First-principles data

Pd₄GeAs₃ [Pm], (011) surface by r²SCAN → surface formation energy 0.61 J m⁻²